First-principles data

r2SCAN+rVV10 gives a freestanding (011)-oriented monoclinic HfO2 (P21/c) thin film with a thickness of 8 cation layers (3 O adsorbed as peroxide per 37 Å² cell on each surface) (remark: not checked against measurements) an average metal–oxygen bond distance for surface O bonded to 3 cations of 2.08 Å, an average q_Bader of surface O bound to 3 cations of -1.29 e, a mean bond length of peroxide O bound to 1 cation (at the surface) of 2.04 Å, a mean Bader charge of peroxide O bound to 1 cation (at the surface) of -0.52 e, an average bond length of surface peroxide O bonded to 2 cations of 2.16 Å and a mean q_Bader of peroxide O (2 cation neighbours, surface) of -0.62 e. PBEsol on rescaled r2SCAN geometries gives the bound F–vacancy pair, with the vacancy on the C site, in hexagonal MoC (P-6m2) (remark: not checked against measurements) a log₁₀ cv for 50% F trapping at 100 °C (cv in vacancies per host atom) of -62.0, a log₁₀ cv for 50% F trapping at 400 °C (cv in vacancies per host atom) of -34.3 and a log₁₀ cv for 50% F trapping at 800 °C (cv in vacancies per host atom) of -21.4. HSE06 hybrid DFT gives the Al_Si-N_O associate in sinoite (Si2N2O) (most stable geometry for each charge state) (remark: the pair may not be bound; not checked against measurements) a ΔV_rel (q = -1, EF = EV) of 11.0 Å3 and a relaxation volume (charge state -1, electron reservoir at the CBM) of 1.8 Å3. r2SCAN + T-matrix and Boltzmann transport predicts that N_i in zinc-blende BP (charge -1, defect conc. 1E20 cm-3, w/o free-carrier scattering) (remark: this method missed its lab check on dopants that give free carriers; may not be converged in the phonon mesh; rough, as an atom is too loosely held to be harmonic) has a lattice thermal conductivity κL at 200 K of 412 W m⁻¹ K⁻¹, a lattice thermal conductivity κL at 400 K of 189 W m⁻¹ K⁻¹ and a lattice thermal conductivity κL at 600 K of 129 W m⁻¹ K⁻¹. HSE06 hybrid DFT predicts that the arsenic dangling bond with two Ga and one In back-bond neighbors near the interface between Al2O3 and In0.5Ga0.5As(110) (1.1 Å into the In0.5Ga0.5As from interface 2, the lower (110) face of In0.5Ga0.5As against Al2O3, total charge -1, reaction: As-H + H in a bond of the channel → bare As + H2) (remark: one path at one site in one model; the bonds that change differ from those named; the reactants have a lower arrangement; not checked against measurements) has an Ea,fwd of 0.54 eV. r2SCAN molecular dynamics gives the recoil ejection of W from the surface of W(110) surface with θ_O = 0.5 ML in threefold hollow sites and (2×1) order (0 K, 1.13 nm² cell, one trajectory: W kicked outward along the normal with 11.22 eV, 10 W-W and 1 W-O bonds to the surface, 1.20 Å below the topmost atom) a potential energy change at 16.01 fs of 1.36 eV, a potential energy change at 33.68 fs of 3.18 eV, a potential energy change at 51.68 fs of 4.77 eV, a potential energy change at 72.68 fs of 5.85 eV, a potential energy change at 96.68 fs of 7.23 eV and a potential energy change at 123.68 fs of 8.50 eV. CCSD(T)//ωB97X-D3(BJ) predicts that gaseous TiCl3(OEt) (name: trichloro(ethoxo)titanium) (remark: not checked against measurements; a large triples correction) has an EA_ad of 2.04 eV and a vertical detachment energy of the anion of 2.61 eV. rev-vdW-DF2 gives SiH3SiHSiH3 adsorbed on Si-terminated tetragonal WSi2(112) precovered with 6.4 Br per nm² (1.24 nm² cell) (remark: the surface itself rearranges; the layer rearranges into a higher form than its reference, and a lower one may exist; the layer has a lower arrangement that the search missed) a nearest-neighbor distance from adsorbate Si to surface Si of 2.38 Å, a largest Si-H bond length inside the adsorbate of 1.51 Å and a length of the Si–Si bond in the adsorbed state of 2.36 Å. G0W0@ωB97X-D3(BJ)//ωB97X-D3(BJ) predicts that gaseous MoF2(NH2) (name: amidodifluoromolybdenum) (remark: not checked against measurements) has a binding energy of the occupied level numbered 1 from the HOMO, degenerate sets counted once of 8.9 eV, a binding energy of the occupied level numbered 2 from the HOMO, degenerate sets counted once of 9.3 eV, a binding energy of the occupied level numbered 3 from the HOMO, degenerate sets counted once of 9.5 eV, a binding energy of the occupied level numbered 4 from the HOMO, degenerate sets counted once of 10.9 eV, a binding energy of the occupied level numbered 5 from the HOMO, degenerate sets counted once of 13.9 eV and a binding energy of the occupied level numbered 6 from the HOMO, degenerate sets counted once of 14.2 eV. rev-vdW-DF2 predicts that In substituted for one Mo atom 4.6 Å beneath the Mo/Si-terminated tetragonal MoSi2(110) surface has a h_In above the clean-surface top atomic plane of -4.34 Å, a shift of In from its lattice site of 0.22 Å, a nearest-neighbor In–Si distance of 2.71 Å, a nearest-neighbor In–Mo distance of 3.08 Å, a QTAIM charge of In of 0.39 e and a maximal displacement magnitude among host atoms of 0.32 Å. HISS gives an N vacancy near the interface of SiO2 on the polar faces of Al0.25Ga0.75N (0.7 Å into the Al0.25Ga0.75N from interface 2, the N face, (000-1), of Al0.25Ga0.75N against SiO2, at a site bonded to 1 Al + 2 Ga + 1 Si) (remark: one site in one model; the defect moves or rebonds away from this site; includes a wider rearrangement of the stack; its rebonding leaves an atom further out short of a bond; the same calculation in HSE06 missed its lab check) a spacing of the (q/q−1) and (q+1/q) charge transition levels, U_eff = ε(q/q−1) − ε(q+1/q), at q = +2 of -1.41 eV and a spacing of the (q/q−1) and (q+1/q) charge transition levels, U_eff = ε(q/q−1) − ε(q+1/q), at q = +1 of 3.12 eV. LAK on r2SCAN geometries predicts that an O atom (bonded to 2 In and 2 Ga; 3.93 Å from the defect) at an O vacancy holding one H (charge -1; as H on metal; the missing O was bonded to 3 In; nearest metals In at 1.9 Å, In at 2.0 Å, In at 2.4 Å, In at 3.0 Å and Ga at 3.5 Å) in amorphous InGaZnO_x (In/Ga/Zn molar ratio 3/2/1) (remark: such values missed their lab check; a learned potential made the glass; metals trap two of the electrons, and in HSE06 such forms are almost never as stable as charge +1) has a ¹⁷O quadrupolar coupling constant C_Q of 2.28 MHz. r2SCAN meta-GGA predicts that a nitrogen dangling bond with three Ga neighbours plus an added F atom, near the interface of an Al2SiO5 on GaN(0001) stack (1.2 Å deep in GaN, interface 2, N-face (000-1) GaN/Al2SiO5) (remark: one site in one model; the site was built around H, so may be tight; a lower structure may be missing; the passivant doesn't stay bonded at the defect; the defect moves or rebonds away from this site; its depth differs with its charge; not checked against measurements) has a F binding energy, EF at the valence band top of GaN, reference interstitial F 5.1 Å into GaN, positive when bound of 3.48 eV, an E_bind(F) w.r.t. F_i 5.1 Å into GaN, positive if bound, EF = E_midgap of GaN of 3.14 eV and an Eb (positive = bound) vs. F_i at 5.1 Å depth in GaN, EF = E_CBM of GaN of 2.97 eV. HSE06 on r2SCAN geometries predicts that an In atom (neighbours O at 2.05, 2.09, 2.12, 2.19 and 2.34 Å; nearest metal Ga at 2.95 Å; 2.66 Å from the defect) at an O vacancy (charge +1; the missing O was bonded to 2 In, 1 Ga and 1 Zn; nearest metals Ga at 2.2 Å, Zn at 2.2 Å, In at 2.4 Å, In at 2.7 Å and In at 3.2 Å) in amorphous InGaZnO_x (In/Ga/Zn molar ratio 2/1/1) (remark: a learned potential made the glass; this form is never the stable one in HSE06) has a s-like net spin within the atom's PAW radius of 0.011 electrons, a p spin population ρp inside the atom's PAW sphere of 0.007 electrons and an on-site d spin population (PAW sphere) of 0.006 electrons. HSE06 hybrid DFT gives Cr_i in monoclinic Al7BN8 (Cm) (ordered alloy, elemental reference states for all atomic chemical potentials) (remark: a lower state may be missing; a hybrid suits this metal reservoir poorly; not checked against measurements) a defect formation energy at mid-gap of 3.19 eV, a most stable charge state with the Fermi level at midgap of 1 e, a formation energy at the VBM for charge state +3 of -3.54 eV, a formation energy at the VBM for charge state +1 of 0.67 eV, a formation energy at the VBM for charge state 0 of 3.88 eV and a formation energy at the VBM for charge state -1 of 7.47 eV. HSE06 on r2SCAN geometries predicts that a Zn atom (bonded to 4 O; 3.81 Å from the defect) at an O vacancy (charge +2; the missing O was bonded to 1 Ga and 2 Zn; nearest metals Zn at 1.7 Å, Ga at 2.6 Å, Zn at 3.1 Å, Zn at 3.2 Å and Ga at 3.3 Å) in amorphous oxide of Ga and Zn in the atomic ratio 1:2 (remark: such values missed their lab check; a learned potential made the glass) has a ⁶⁷Zn quadrupole coupling C_Q (eQV_zz/h) of 27.6 MHz. HSE06-D3(BJ)//r2SCAN+rVV10 with a ωB97M-V cluster correction predicts that the etch step (*O)3Si(CH3) + HCl(g) → (*O)2SiCl(CH3) + *OH (HCl breaking the Si-O back bond) on α-cristobalite SiO2 (101) slab, Si-CH3 coverage 4.9 nm⁻² (cell area 1.63 nm²) (remark: not checked against measurements) has an adsorption energy ΔE_ads of the unreacted species (more negative = more strongly bound) of -0.33 eV and an E(product) − E(separated reactants) of 0.69 eV. r2SCAN+rVV10 gives Rh_5 cluster on the clean m-ZrO2(-111) surface (lowest-lying isomer found, unreacted with the support) (remark: this method missed its lab check; rests on an intact structure that is metastable against reacting with the surface) an average adatom–adatom binding energy per atom of the cluster, isolated-adatom reference (positive = attractive) of 1.17 eV and a detachment energy of one atom to an isolated adatom of 1.79 eV. TASK predicts that vacant O site near the boundary between non-crystalline La2O3 and non-crystalline SiO2 (3.1 Å deep in the a-La2O3 layer measured from interface 1, bonded to 4 La) (remark: one site in one model; not converged with the cell's size; a charge may be bound only by the small cell; the same calculation in HSE06 missed its lab check) has a spacing of the (q/q−1) and (q+1/q) charge transition levels, U_eff = ε(q/q−1) − ε(q+1/q), at q = -1 of 0.69 eV. RPBE on rescaled r2SCAN geometries gives a free-standing 1.43 nm thick (001) film of Ru2Al3 (I4/mmm) (10 atomic layers, both faces Al-terminated and cut 1.26 Å above the next Ru layer) (remark: this method missed its lab check on elements' work functions) a WF of 3.23 eV. harmonic transition-state theory on rev-vdW-DF2 gives RhF6* dissociation to RhF5* and F* on the Al/Rh-terminated RhAl(110) surface at a preadsorbed C2H5 coverage of 4.0 nm⁻² (supercell area of 1.01 nm²) (remark: this method missed its lab check on clean surfaces' barriers; the layer rearranges into a higher form than its reference, and a lower one may exist; an adsorbed state may be short-lived; it may split as it lands; may be too fast, as any rise to the separated fragments isn't counted) a log10 of the forward rate constant in s⁻¹ at 200 °C of 12.9, a log10 of the forward rate constant in s⁻¹ at 300 °C of 12.9 and a log10 of the forward rate constant in s⁻¹ at 400 °C of 12.9. r2SCAN meta-GGA predicts that Cr_i diffusion in cubic NbC (Fm-3m) (remark: not checked against measurements) has a migration energy for three-dimensional diffusion of 1.34 eV and a highest saddle-point energy along the Cr diffusion path relative to bulk Cr of 7.31 eV. HSE06 (partly with r2SCAN force constants) + T-matrix predicts that Si_i in diamond-cubic Ge (charge state q = 0) (remark: not checked against measurements; from a small supercell, whose images affect the defect strongly) has a ν_res, lowest resonant scattering frequency of phonons, sharp or broad, from phase shifts of 1.8 THz. r2SCAN meta-GGA predicts that F substituting for C at the C core of a 90° Shockley partial in cubic SiC (F-43m) (Burgers vector 1/6⟨112⟩, line along ⟨110⟩, glide plane (111), core structure: glide set, with the double-period reconstruction, one defect per 12.3 Å of line) (remark: this method missed its lab check in Si; an electronic state is unsure) has an Eb to the dislocation (Eb > 0 attractive), EF − E_VBM = 0.52 eV of 3.13 eV and an Eb to the dislocation (Eb > 0 attractive), EF − E_VBM = 1.72 eV of 3.62 eV. HSE06 hybrid DFT gives the iron–vacancy pair moving on the indium sublattice in zinc-blende InP (F-43m) (path: the lowest for long-range travel, charge -3) (remark: a rival form or path lies close; the same calculation in r2SCAN missed its lab check) a lowest eigenvalue of the saddle-point elastic dipole tensor relative to the orientation-averaged ground state (positive for lattice expansion) of -4.8 eV, an intermediate principal component of the activation elastic dipole, saddle point minus orientation-averaged ground state (positive if it expands the crystal) of -2.2 eV and a largest eigenvalue of ΔPij = Pij(saddle) − ⟨Pij(ground state)⟩ averaged over orientations (positive for lattice expansion) of 3.0 eV. HSE06 + transition-state theory with r2SCAN prefactors gives hydrogen interstitial (H_i) in a-In-Ga-Zn-O with In:Ga:Zn = 3:1:2 (sample #2, 168 atoms) (remark: a learned potential made the glass; the activation energy is too high, to judge by measurements) a log10 of the defect diffusivity in cm²/s, charge +1, 100 °C of -20.8, a log10 of the defect diffusivity in cm²/s, charge +1, 200 °C of -16.7, a log10 of the defect diffusivity in cm²/s, charge +1, 300 °C of -14.0 and a log10 of the defect diffusivity in cm²/s, charge +1, 400 °C of -12.1. TASK predicts that an O vacancy in the interfacial region of orthorhombic Hf0.5Zr0.5O2(100) on amorphous Al2O3 (5.1 Å deep in the a-Al2O3 layer measured from interface 1, bonded to 3 Al) (remark: one site in one model; a metastable level in HSE06; a nearby site is lower; a lower state of another sort isn't counted; a lower structure may be missing; the same calculation in HSE06 missed its lab check) has a CTL (+2/+1) relative to the o-Hf0.5Zr0.5O2 VBM of 4.86 eV. rev-vdW-DF2 gives an ordered monolayer of the carboxylic acid C12H25NO2 (R-COOH → RCOO* + ½ H2, R = 11-aminoundecyl) on bare Pt(111) surface (3.75 molecules/nm², 1 per cell) (remark: this kind of calculation missed its lab check; such tilts were far too large) a chain tilt with respect to the substrate normal of 48 °. RPBE//rev-vdW-DF2 gives COOH on Ir(111) with 7.8 preadsorbed CO per nm² (supercell area of 1.03 nm²) (remark: the same calculation in rev-vdW-DF2 missed its lab check on clean surfaces; the layer rearranges into a higher form than its reference, and a lower one may exist) an E_f [H2O(g)/CH4(g)/H2(g) reference] of 2.82 eV and an E_ads − E_ads(clean surface), positive if weaker of 0.92 eV. LAK ΔSCF on r2SCAN geometries gives an In atom (neighbours O at 2.05, 2.08, 2.11, 2.13 and 2.33 Å; nearest metal Ga at 2.99 Å; 3.94 Å from the defect) at interstitial H (charge +1; as a hydroxyl; nearest metals In at 2.4 Å, In at 2.6 Å, In at 2.6 Å, In at 2.8 Å and In at 2.9 Å) in amorphous oxide of In and Ga in the atomic ratio 3:1 (remark: not checked against measurements; a learned potential made the glass; without the cell's charged background, about 0.2 eV higher per unit of positive charge) a ΔEB(In 3d) with respect to the pristine-film In average of 0.45 eV. r2SCAN+rVV10 predicts that polar orthorhombic (Pca21) Hf0.5Zr0.5O2 with Ba on 3.12% of the cation sites and W on 3.12% of the cation sites (stress-free, one quasi-random Hf15Zr15BaWO64 cell, uniform polarization reversal with oxygen crossing the cation planes, through Pbcm) has a transition-state volume per cation of 33.27 Å3 and a theoretical energy band gap (at the transition state) of 2.60 eV. rev-vdW-DF2 gives Si/Ti-terminated C54-TiSi2(131) with one Si atom 4.6 Å below the surface replaced by Mg (a < b < c setting) a h_Mg above the clean-surface top atomic plane of -4.54 Å, a shift of Mg from its lattice site of 0.04 Å, a nearest-neighbor Mg–Si distance of 2.61 Å, a nearest-neighbor Mg–Ti distance of 2.65 Å, a QTAIM charge of Mg of 1.43 e and a maximal displacement magnitude among host atoms of 0.18 Å.